Q: What does DFT-r2SCAN give for 4H-ZnS (P6_3mc)?
A: The lattice constant a is 3.808 Å, the c lattice constant is 12.47 Å, the crystal density is 4.133 g/cm³, the average nearest-neighbor distance ⟨dNN⟩ is 2.333 Å, the shortest Zn–X distance (X in the first shell) is 2.333 Å and the longest Zn–neighbour distance in the first coordination sphere is 2.338 Å.
As measured, it has a = 3.82, c = 12.48 Å (4H). As measured, ZnS (wurtzite, P63mc) has a density of 4 g/cm³.

Q: What does DFT-PBEsol give for Zr2PtPdGa2 (P-6m2)?
A: The lattice constant a is 4.461 Å, the c lattice constant is 5.808 Å, the crystal density is 10.34 g/cm³ and the average nearest-neighbor distance ⟨dNN⟩ is 2.681 Å.